| compound | case | method | remark | result |
|---|---|---|---|---|
| amorphous mixed oxide of indium, gallium and zinc in the atomic proportions 1:2:1 | H atom (neighbours Ga at 1.57 Å (which has 4 O); nearest O at 2.29 and 2.64 Å) at an O vacancy with one H 3.7 Å away (charge 0; as H on metal; the missing O was bonded to 1 In and 2 Ga; the metals nearest to the vacant site are In at 1.7 Å, Ga at 1.8 Å, In at 2.7 Å, Ga at 2.8 Å and Ga at 3.2 Å) | r²SCAN | a learned potential made the glass; it may ionize in a larger cell; this form is never the stable one in HSE06 | net s spin on the atom (in its PAW sphere) 0.005 electrons |
| Ga2O3 in the amorphous phase | Ga atom (neighbours O at 1.81, 1.85 and 1.88 Å; H at 1.56 Å; nearest metal Ga at 3.08 Å; 1.56 Å from the defect) at an O vacancy holding one H (charge 0; as H on metal; the missing O was bonded to 3 Ga; nearest metals Ga at 1.9 Å, Ga at 2.1 Å, Ga at 2.3 Å, Ga at 3.1 Å and Ga at 3.1 Å) | LAK on r²SCAN geometries | a learned potential made the glass; this form is never the stable one in HSE06 | net s spin on the atom (in its PAW sphere) 0.021 electrons; net p spin on the atom (in its PAW sphere) 0.019 electrons; net d spin on the atom (in its PAW sphere) 0.000 electrons |
| amorphous mixed oxide of indium, gallium and zinc in the atomic proportions 2:1:1 | In atom (neighbours O at 2.10, 2.17, 2.19, 2.25, 2.31 and 2.32 Å; nearest metal Ga at 3.24 Å; 5.18 Å from the defect) at an O vacancy holding one H (charge 0; as H on metal; the missing O was bonded to 1 In, 1 Ga and 1 Zn; nearest metals Ga at 1.7 Å, Zn at 1.9 Å, In at 2.5 Å, In at 3.7 Å and In at 3.9 Å) | r²SCAN | a learned potential made the glass; it may ionize in a larger cell; this form is never the stable one in HSE06 | net s spin on the atom (in its PAW sphere) 0.006 electrons; net p spin on the atom (in its PAW sphere) 0.003 electrons; net d spin on the atom (in its PAW sphere) 0.002 electrons |
| a-In-Ga-O (cation ratio In:Ga = 1:2) | Ga atom (neighbours O at 1.82, 1.88 and 1.98 Å; H at 2.13 Å; nearest metal Ga at 3.06 Å; 1.82 Å from the defect) with the most spin in its sphere at an O vacancy holding one H (charge 0; as H on metal; the missing O was bonded to 1 In and 2 Ga; nearest metals Ga at 1.8 Å, Ga at 1.9 Å, In at 2.5 Å, In at 3.3 Å and Ga at 3.4 Å) | HSE06 on r²SCAN geometries | a learned potential made the glass; this form is never the stable one in HSE06 | net s spin on the atom (in its PAW sphere) 0.117 electrons; net p spin on the atom (in its PAW sphere) 0.093 electrons; net d spin on the atom (in its PAW sphere) 0.008 electrons |
| amorphous mixed oxide of indium, gallium and zinc in the atomic proportions 2:3:1 | Ga atom (neighbours O at 1.78, 1.85, 1.89 and 1.89 Å; nearest metal In at 3.09 Å; 2.41 Å from the defect) at an O vacancy (charge +1; the missing O was bonded to 1 In and 2 Ga; nearest metals In at 1.4 Å, Ga at 2.0 Å, Ga at 2.4 Å, In at 3.3 Å and Zn at 3.5 Å) | LAK on r²SCAN geometries | a learned potential made the glass; this form is never the stable one in HSE06 | net s spin on the atom (in its PAW sphere) -0.001 electrons; net p spin on the atom (in its PAW sphere) -0.002 electrons; net d spin on the atom (in its PAW sphere) 0.000 electrons |
| amorphous mixed oxide of indium, gallium and zinc in the atomic proportions 5:1:3 | In atom (neighbours O at 2.07, 2.12, 2.15 and 2.23 Å; nearest metal Ga at 2.98 Å; 2.04 Å from the defect) with the most spin in its sphere at an O vacancy with one H 2.3 Å away (charge 0; as H on metal; the missing O was bonded to 3 In and 1 Zn; the metals nearest to the vacant site are In at 1.9 Å, In at 2.0 Å, In at 2.7 Å, Zn at 2.7 Å and In at 3.4 Å) | r²SCAN | a learned potential made the glass; the structure isn't a minimum in HSE06; this form is never the stable one in HSE06 | net s spin on the atom (in its PAW sphere) 0.051 electrons; net p spin on the atom (in its PAW sphere) 0.057 electrons; net d spin on the atom (in its PAW sphere) 0.009 electrons |
| amorphous In-Ga-Zn oxide (In:Ga:Zn = 1:1:2) | In atom (neighbours O at 2.06, 2.09, 2.11, 2.17 and 2.19 Å; nearest metal Ga at 3.17 Å; 4.07 Å from the defect) at an O vacancy with one H 4.0 Å away (charge 0; as H on metal; the missing O was bonded to 2 In and 2 Zn; the metals nearest to the vacant site are Ga at 1.8 Å, In at 2.0 Å, Zn at 2.1 Å, Zn at 2.8 Å and Zn at 3.3 Å) | r²SCAN | a learned potential made the glass; this form is never the stable one in HSE06 | net s spin on the atom (in its PAW sphere) 0.002 electrons; net p spin on the atom (in its PAW sphere) 0.001 electrons; net d spin on the atom (in its PAW sphere) 0.000 electrons |
| InGaZnO4 in the amorphous phase | Zn atom (neighbours O at 1.92, 2.00 and 2.01 Å; nearest metal Ga at 2.89 Å; 1.97 Å from the defect) at an O vacancy holding one H (charge 0; as H on metal; the missing O was bonded to 1 Ga and 2 Zn; nearest metals Zn at 1.8 Å, Ga at 1.9 Å, Zn at 2.0 Å, Zn at 2.7 Å and Zn at 3.3 Å) | HSE06 on r²SCAN geometries | a learned potential made the glass; it may ionize in a larger cell; this form is never the stable one in HSE06 | net s spin on the atom (in its PAW sphere) 0.017 electrons; net p spin on the atom (in its PAW sphere) 0.026 electrons; net d spin on the atom (in its PAW sphere) 0.012 electrons |